Simulation summary

Compound & Case & Theory & Remark & Isotropic ²⁷Al hyperfine coupling a [MHz] & Axial ²⁷Al hyperfine coupling b (A∥ = a + 2b) [MHz] \\
\hline
wurtzite AlN & Ge_Al-O_N complex, charge -1, spin 1/2, about C1 symmetry, nucleus: Al with 4 N at 1.85 to 1.90 Å, 3.14 Å from the atom with the most spin & HSE06 & this charge is never the stable one; the isotropic part lacks core polarization & 18.7 & 0.85 \\